Computed values

We ran r2SCAN with HSE06 band edges on an Ag_i center in hafnon (HfO4Si) (remark: a lower state may be missing; the carriers may be the host's own; such peaks were too low in GaN) and found that its photoluminescence peak energy for radiative recombination of a valence-band hole with the defect in charge state -1 is 3.16 eV.
When an intermediate of the gas-phase protolysis TiCpCl3 + N2H4 → Ti(NH2NH)CpCl2 + HCl (singlet PES, new Ti–N bond alongside the initial H–N bond, without any other reacting bonds) is calculated with r2SCAN-D4//ωB97X-D3(BJ) (remark: not checked against measurements), the relative enthalpy at 298 K (vs. separated reactants) is -28.3 kJ/mol.
When the Sc_Si-V_C associate in 4H-CSi (on a hexagonal C lattice site and a quasi-cubic Si lattice site, total spin moment 0 μB in the +1 charge state and 1 μB in the 0 charge state) is calculated with DD-r2SCAN + one-dimensional multiphonon theory with HSE06 coupling (remark: other routes probably dominate; such values missed their lab check badly, and real capture can be far faster), the hole-capture cross section of the 0 charge state at room temperature, direct multiphonon process is 8.1e-21 cm².
When the ligand transfer F* + BCl3 → Cl* + BFCl2, which hands Cl to a top Al atom (originally bonded to 3 N and 3 F) on AlN(0001) with 75 % F coverage relative to top-layer Al (surface area of 1.33 nm² per cell) is calculated with transition-state theory on rev-vdW-DF2//r2SCAN+rVV10 (remark: r2SCAN+rVV10 missed its lab check on barriers; a higher saddle may lie on the way; the polar slab has an unscreened field; the products lie above the transition state), the log10 of the surface reaction rate constant in s⁻¹ at 150 °C, from the adsorbed state is 6.5, the log10 of the surface reaction rate constant in s⁻¹ at 250 °C, from the adsorbed state is 7.8 and the log10 of the surface reaction rate constant in s⁻¹ at 350 °C, from the adsorbed state is 8.7.
When Si2H6* → 2 SiH3* on acac-precovered Rh(111) (1.9 acac/nm²) (1.57 nm² cell, acac: acetylacetonate) is calculated with r2SCAN+rVV10//rev-vdW-DF2 (remark: not checked against measurements; an adsorbed state may be short-lived; only a state on top of the layer, and a chemisorbed one may have been missed; it may split as it lands; the slab's lower magnetic state isn't used), the reaction energy E_rxn, non-interacting separate adsorbates is -4.44 eV.
We ran ωB97M-V/SMD//B3LYP-D4 on the cleavage of the Ti–O bond by aqueous HF2⁻ in the Ti(OH)3-OTi(OH)3 cluster model of TiO2 (extra explicit waters: 4, etchant: 1 M, path: new group binds to the metal first) (remark: this method missed its lab check; includes the metal's uptake of water; the metal may hold too few waters; forms with a further bridge, which can be much lower, were left out) and found that its ΔG(separated reactants → reactant complex) at 25 °C is -3.6 kJ/mol, its Gibbs free energy of the first transition state (Ti-F bond formation) relative to the separated reactants at 25 °C is -3.1 kJ/mol, its ΔG of the first intermediate (bond unbroken, new non-aqua ligand on the metal) vs. separated reactants at 25 °C is -39.5 kJ/mol, its ΔG of TS2 vs. separated reactants (Ti–F formation, 25 °C) is -16.2 kJ/mol, its ΔG of the second intermediate vs. separated reactants (bond intact, new ligand other than H2O on the metal, 25 °C) is -62.2 kJ/mol and its TS3 free energy vs. free reactants (Ti-O bond rupture, 25 °C) is -21.1 kJ/mol.
When an N atom (in C12H30MoN4; bonded to 2 C and Mo, and to W of the surface) of reacted Mo(NtBu)2(NMe2)2 (split into C10H24MoN3 (on W) and C2H6N (on W)) on pristine W(110) (surface concentration Γ = 0.67 nm⁻²) is calculated with RPBE ΔSCF on r2SCAN+rVV10 geometries (remark: its lab check passed, but had no case like this; other products may be lower), the binding energy of the N 1s photoemission line (zero at the Fermi level, calibrated using one measured line) is 398.10 eV.
When vacancy-assisted gold migration in Si2Ti in Cmcm (replacing silicon, paired with a silicon vacancy, with a < c < b) is calculated with r²SCAN, the gold Bader net charge in the minimum-energy state is -1.18 e, the local magnetic moment on Au in the most stable configuration is 0 Bohr magnetons, the ground-state relaxation volume is 2.6 Å³, the shortest Au–Si interatomic distance in the most stable configuration is 2.52 Å and the shortest Au–Ti interatomic distance in the most stable configuration is 2.74 Å.
We ran TASK on r2SCAN geometries on rutile GeO2 (P42/mnm) with Ce on 6.25% of the Ge sites (2.2×10²¹ cm⁻³) (periodic array of neutral dopants, at the undoped r2SCAN lattice, site symmetry mmm, no spin-orbit coupling) (remark: not checked against measurements; another form is close in energy, and other methods may prefer it) and found that its mean energy of the Ce f level in the conduction band (above the valence band edge) is 3.84 eV, its bottom of the Ce f level in the conduction band (above the valence band edge) is 3.66 eV, its top of the Ce f level in the conduction band (above the valence band edge) is 4.03 eV, its filling of the Ce f level in the conduction band is 0.0 % and its share on Ce of the Ce f level in the conduction band is 90 %.
When the product complex of the gas-phase ligand exchange MnCp2 + AlCl3 → MnCpCl + AlCpCl2 (sextet) is calculated with ωB97X-D3(BJ) (ωB97X-V for some structures) (remark: a ground state's spin is unsure), the ΔS(298 K, 1 bar) relative to separated reactants is -163.2 J/(mol K).
When S-substituted 4H-SiC (P63mc, 6.25% of C atoms replaced, dopant density 3.0×10²¹ cm⁻³) (periodic neutral impurity centers of 3m symmetry, hexagonal site with a first shell of 4 Si, pristine r2SCAN lattice vectors, non-SOC calculation) is calculated with r²SCAN (remark: not checked against measurements; the structure may be peculiar to so small a cell; another form is close in energy, and other methods may prefer it), the VBM energy of the doped crystal relative to the pristine VBM, after alignment at the host cores is -0.089 eV, the spectral weight retained by the valence band edge is 95 % and the S-projected weight of the valence-band edge is 13 %.
When a C_La center in hexagonal La2O3 in P-3m1 (total spin moment of 0 μB in the -1 charge state and 1 μB in the -2 charge state, with a metastable structure in the -1 charge state) is calculated with r²SCAN (remark: it has rearranged away from the named sites; one charge is never the lowest (negative U); the same atoms are lower as another defect), the mass-weighted structural difference ΔQ = (Σ m_i ΔR_i²)^½ between charge states -1 and -2 is 2.92 amu^½ Å and the largest shift in atomic position between the relaxed -1 and -2 charge states is 0.24 Å.